compound; symmetry; theory; remark; result
Rb8MnW3O16; Pm; r2SCAN+U; -; weight fraction released as O2 in the first step 0.7 %
PrCuS2; P21/c; r2SCAN; 4f moments left out; net magnetic moment μ 0.00 μB per atom